DFT results

Task: estimate the r2SCAN+rVV10 result for a C atom (bonded to 3 H and C; one of 2 alike) of intact adsorbed AlMe2(OiPr) on hydroxylated α-cristobalite SiO2(101) (single silanols, 4.9 OH/nm²) (adsorbed at a surface density of 0.61 × 10¹⁴ per cm²).
Answer: bond length C-H 1.09 Å, bond length C-C 1.52 Å and height above the adsorbate-free surface's top heavy atom 3.0 Å